monoclinic Na$_3$Mn$_2$OsO$_6$ (sodium manganese osmium oxide) (space group C2/m) | r2SCAN+U | calculated minimum direct energy gap 1.06 eV
rhombohedral YBr$_3$ (yttrium bromide) (space group R$\bar{3}$) | HSE06+D3 | calculated minimum direct energy gap 5.16 eV | crystal density 4.13 g cm⁻³ | E$_{hull}$ (compound itself excluded from the hull) 11 meV/atom; vs experiment: density = 3.95 g/cm³ (FeCl3 type)